According to r²SCAN, an O atom (bonded to 1 In, 1 Ga and 2 Zn; 3.98 Å from the defect) at interstitial H (charge +1; as a hydroxyl; nearest metals Ga at 2.3 Å, Zn at 2.4 Å, Zn at 2.5 Å, Zn at 2.5 Å and Ga at 2.9 Å) in a-InGaZnO₄ at a low density of 5.53 g/cm³ (remark: not checked against measurements; a learned potential made the glass; without the cell's charged background, about 0.2 eV higher per unit of positive charge; with the core hole its sign may differ) has an initial-state contribution to the O 1s binding energy shift from the average over O atoms in the defect-free film of -0.04 eV and an initial-state oxygen 1s core-electron binding energy minus that of the same atom without the defect of -0.06 eV. At the r²SCAN level, an O atom (bonded to 2 Ga and 1 Zn; 2.81 Å from the defect) at an O vacancy holding one H (charge -1; as H on metal; the missing O was bonded to 2 Ga and 1 Zn; nearest metals Ga at 1.7 Å, Ga at 2.0 Å, Zn at 2.2 Å, Ga at 3.6 Å and Ga at 3.6 Å) in amorphous oxide of Ga and Zn in the atomic ratio 1:1 (remark: not checked against measurements; a learned potential made the glass; metals trap two of the electrons; without the cell's charged background, about 0.2 eV higher per unit of positive charge; with the core hole its sign may differ) shows an initial-state contribution to the O 1s binding energy shift from the average over O atoms in the defect-free film of -0.26 eV and an initial-state oxygen 1s core-electron binding energy minus that of the same atom without the defect of 0.01 eV. At the r²SCAN level, an O atom (bonded to 1 In, 1 Ga and 1 Zn; 2.78 Å from the defect) at interstitial H (charge -1; as H on metal; nearest metals Zn at 1.7 Å, In at 1.8 Å, In at 2.6 Å, In at 3.3 Å and Ga at 3.7 Å) in amorphous indium gallium zinc oxide with an atomic ratio of In:Ga:Zn = 3:2:1 (remark: not checked against measurements; a learned potential made the glass; usually not the lowest form at this charge; without the cell's charged background, about 0.2 eV higher per unit of positive charge; with the core hole its sign may differ) shows an initial-state contribution to the O 1s binding energy shift from the average over O atoms in the defect-free film of -0.15 eV and an initial-state oxygen 1s core-electron binding energy minus that of the same atom without the defect of 0.06 eV. At the r²SCAN level, an O atom (bonded to 4 Zn; 1.59 Å from the defect) at interstitial H (charge -1; as a hydroxyl; nearest metals Zn at 2.2 Å, Zn at 2.4 Å, Zn at 2.5 Å, Zn at 2.5 Å and Zn at 2.6 Å) in amorphous oxide of In and Zn in the atomic ratio 1:3 (remark: not checked against measurements; a learned potential made the glass; it may ionize in a larger cell; metals trap two of the electrons, and in HSE06 such forms are almost never as stable as charge +1; without the cell's charged background, about 0.2 eV higher per unit of positive charge; with the core hole its sign may differ) shows an initial-state contribution to the O 1s binding energy shift from the average over O atoms in the defect-free film of -0.27 eV and an initial-state oxygen 1s core-electron binding energy minus that of the same atom without the defect of -0.87 eV. According to r²SCAN, an O atom (bonded to 3 In; 2.82 Å from the defect) at an O vacancy holding one H (charge -1; as H on metal; the missing O was bonded to 2 In and 1 Ga; nearest metals In at 1.9 Å, In at 2.0 Å, Ga at 2.8 Å, In at 3.4 Å and In at 3.4 Å) in amorphous oxide of In and Ga in the atomic ratio 2:1 (remark: not checked against measurements; a learned potential made the glass; it may ionize in a larger cell; metals trap two of the electrons, and in HSE06 such forms are almost never as stable as charge +1; includes a lasting rearrangement of the glass; without the cell's charged background, about 0.2 eV higher per unit of positive charge; with the core hole its sign may differ) has an initial-state contribution to the O 1s binding energy shift from the average over O atoms in the defect-free film of -0.24 eV and an initial-state oxygen 1s core-electron binding energy minus that of the same atom without the defect of 0.00 eV. At the r²SCAN level, an O atom (bonded to 3 Ga; 2.84 Å from the defect) at an O vacancy (charge +2; the missing O was bonded to 3 Ga; nearest metals Ga at 2.4 Å, Ga at 2.7 Å, Ga at 2.9 Å, Ga at 3.3 Å and Ga at 3.5 Å) in amorphous indium gallium zinc oxide with an atomic ratio of In:Ga:Zn = 1:4:1 (remark: not checked against measurements; a learned potential made the glass; without the cell's charged background, about 0.2 eV higher per unit of positive charge; with the core hole its sign may differ) shows an initial-state contribution to the O 1s binding energy shift from the average over O atoms in the defect-free film of -0.09 eV and an initial-state oxygen 1s core-electron binding energy minus that of the same atom without the defect of 0.07 eV. According to r²SCAN, an O atom (neighbours Ga at 1.84 Å (which has 5 O), Ga at 1.86 Å (4 O), Ga at 1.96 Å (3 O); 2.85 Å from the defect) at an O vacancy (charge 0; the missing O was bonded to 3 Ga; nearest metals Ga at 1.5 Å, Ga at 1.9 Å, Ga at 2.2 Å, Ga at 3.1 Å and Zn at 3.4 Å) in amorphous oxide of Ga and Zn in the atomic ratio 2:1 (remark: not checked against measurements; a learned potential made the glass; includes a lasting rearrangement of the glass; with the core hole its sign may differ) has an initial-state contribution to the O 1s binding energy shift from the average over O atoms in the defect-free film of 0.06 eV and an initial-state oxygen 1s core-electron binding energy minus that of the same atom without the defect of -0.62 eV. According to r²SCAN, an O atom (bonded to 1 In and 3 Zn; 2.90 Å from the defect) at an O vacancy (charge 0; the missing O was bonded to 4 Zn; nearest metals Zn at 1.6 Å, Zn at 1.7 Å, Zn at 1.8 Å, Zn at 2.4 Å and Zn at 3.4 Å) in amorphous oxide of In and Zn in the atomic ratio 1:2 (remark: not checked against measurements; a learned potential made the glass; with the core hole its sign may differ) has an initial-state contribution to the O 1s binding energy shift from the average over O atoms in the defect-free film of -0.37 eV and an initial-state oxygen 1s core-electron binding energy minus that of the same atom without the defect of -0.05 eV. According to r²SCAN, an O atom (bonded to 2 Ga and 2 Zn; 3.79 Å from the defect) at an O vacancy (charge 0; the missing O was bonded to 4 Zn; nearest metals Zn at 1.7 Å, Zn at 1.8 Å, Zn at 2.0 Å, Zn at 3.1 Å and Zn at 3.3 Å) in amorphous oxide of Ga and Zn in the atomic ratio 1:2 (remark: not checked against measurements; a learned potential made the glass; with the core hole its sign may differ) has an initial-state contribution to the O 1s binding energy shift from the average over O atoms in the defect-free film of -0.08 eV and an initial-state oxygen 1s core-electron binding energy minus that of the same atom without the defect of -0.44 eV. According to r²SCAN, an O atom (bonded to 2 In and 2 Zn; 2.82 Å from the defect) at an O vacancy (charge 0; the missing O was bonded to 1 In and 3 Zn; nearest metals In at 1.5 Å, Zn at 1.9 Å, Zn at 2.2 Å, Zn at 2.9 Å and Zn at 3.3 Å) in amorphous oxide of In and Zn in the atomic ratio 1:1 (remark: not checked against measurements; a learned potential made the glass; with the core hole its sign may differ) has an initial-state contribution to the O 1s binding energy shift from the average over O atoms in the defect-free film of -0.17 eV and an initial-state oxygen 1s core-electron binding energy minus that of the same atom without the defect of 0.09 eV.